Crystal & Case & Functional & Remark & Electric quadrupole coupling constant C_Q of the O-17 nucleus [MHz] \\
\hline
amorphous form of InGaZnO₄ & O atom (bonded to 1 Ga and 3 Zn; 3.02 Å from the defect) at interstitial H (charge -1; as H on metal; nearest metals Zn at 1.6 Å, Ga at 1.8 Å, Ga at 2.7 Å, In at 3.1 Å and Ga at 3.3 Å) & LAK on r²SCAN geometries & such values missed their lab check; a learned potential made the glass; usually not the lowest form at this charge & -2.04 \\